Computed values

LaSb in #194
functional: RPA@r2SCAN
remark: doubtful: it includes the strain energy of another functional's geometry
energy relative to the P4/mmm structure: -174.3 meV/atom

CrCo in #187
functional: MACE-MPA-0 (machine-learned potential)
energy relative to the P4/mmm structure: 69.87 meV/atom